Calculated properties

With DFT-PBEsol, we obtain for Hf substituting for Y in Y2Pt3CuGa4 (C222) (1 in 6) a cell parameter a of 5.703 angstrom, a b lattice parameter of 5.728 angstrom, a unit-cell parameter c of 10.74 angstrom, a mean distance between the dopant and its 16 nearest neighbours of 3.211 angstrom and an atomic volume change ΔΩ/Ω_0 of -1.341 %. Calculations on the hafnium zinc carbide Hf2ZnC (P21/m) with DFT-r2SCAN yield a cell parameter a of 3.257 angstrom, a b lattice parameter of 4.493 angstrom and a unit-cell parameter c of 8.698 angstrom. With DFT-r2SCAN, we obtain for Ge replacing Si (site 4 of 4) in zirconium titanium palladium silicide ZrTiPd2Si4 (Pm) (with 12.5% germanium) a cell parameter a of 4.872 angstrom, a b lattice parameter of 3.700 angstrom, a unit-cell parameter c of 7.054 angstrom, a mean distance between the dopant and its 9 nearest neighbours of 2.731 angstrom and an atomic volume change ΔΩ/Ω_0 of 1.455 %. With r²SCAN+D3(BJ), we obtain for P replacing Se (6-fold site) in Sb10Se3 (R-3m) (substituted fraction x = 1/12) a cell parameter a of 4.222 angstrom, a unit-cell parameter c of 73.95 angstrom, a mean distance between the dopant and its 6 nearest neighbours of 2.932 angstrom and an atomic volume change ΔΩ/Ω_0 of -0.267 %.